Crystal, Symmetry, Theory, Theoretical band gap Eg [eV], measured
NiAuTe4, P2/m, HSE06 hybrid DFT, 0.0, -
Zr3PbC2, P63/mmc, HSE06 hybrid DFT, 0.0, -
FrMgCoF6, No. 74, HSE06 hybrid DFT, 4.2, -
CsMnCmSe3, No. 63, HSE06 hybrid DFT, 2.9, -
Ag3VSeS3, No. 160, HSE06 hybrid DFT, 1.7, -
LiAlI4, No. 82, r2SCAN+rVV10, 4.0, -
CdAt, No. 164, HSE06 hybrid DFT, 1.5, -
RbCuTiSeS2, No. 11, r2SCAN meta-GGA, 0.4, -
Sc3SeBr4Cl3, No. 156, HSE06 hybrid DFT, 3.7, -
K3Tl3MnBr8, R-3m, HSE06 hybrid DFT, 4.3, -
Rb2B4O7, No. 2, r2SCAN meta-GGA, 5.3, -
K2LaNpTe4, No. 10, HSE06 hybrid DFT, 1.6, -
Au7In3, P-1, r2SCAN meta-GGA, 0.0, -
CsLaTiS4, P21/m, HSE06 hybrid DFT, 3.2, -
ordered W0.5Mo0.5Te2, No. 35, HSE06 hybrid DFT, 1.4, -
KYbBi, P4/nmm, HSE06 hybrid DFT, 1.2, -
Sr4(BO3)2(O2), No. 2, HSE06 hybrid DFT, 4.9, -
CsNa2Cu3P2, No. 166, r2SCAN meta-GGA, 0.5, -
Sr5Bi2, C2/c, HSE06 hybrid DFT, 0.0, -
Rb2Li2ZrSe4, No. 12, r2SCAN+rVV10, 1.2, -
SrPaBr6, No. 15, HSE06 hybrid DFT, 3.3, -
Ba3GeI2, No. 70, HSE06 hybrid DFT, 0.6, -
GeTe2, No. 122, HSE06 hybrid DFT, 0.8, "GeTe2 (phase not stated): optical gap 0.81 eV (film, annealed at 120 °C, partly crystallised, Tauc plot)"
MgGa2I8, C2/m, HSE06 hybrid DFT, 2.8, -
YPa2O6, No. 71, HSE06 hybrid DFT, 0.0, -
NbVMn, No. 38, r2SCAN meta-GGA, 0.0, -
SrPdPt2Si2, P-3m1, r2SCAN meta-GGA, 0.0, -
HgIr2O6, No. 12, r2SCAN meta-GGA, 0.1, -
CaGdO2, No. 166, HSE06 hybrid DFT, 0.0, -
Ni2(m-dobdc) (C8H2Ni2O6), -, HSE06 hybrid DFT, 3.8, -
Ba2CaPt9, R-3m, r2SCAN meta-GGA, 0.0, -
SrTe3O8, No. 84, GW (G0W0@r2SCAN), 4.3, -